Simulation summary

We ran r2SCAN+rVV10 on one NO molecule in amorphous carbon-doped silicon oxide (SiCOH) with a methyl/Si molar ratio of unity (represented by Si22C22O33H66) (at one cell's bottleneck, centred 1.57 Å from the nearest atom of the undisturbed glass, closest contact N to H 2.27 Å, at the transition state) (remark: the glass is a bond-switching model; the search can miss sites where the gas takes an electron or reacts; what the saddle joins is unconfirmed; the top is approximate, as no saddle converged) and found that its QTAIM charge of the molecule is -0.05 e, its fraction of the gas-phase spin moment remaining localized on the molecule is 0.97, its molecular bond length d is 1.166 Å, its maximum atomic displacement of the glass is 1.66 Å and its glass strain energy is 0.31 eV.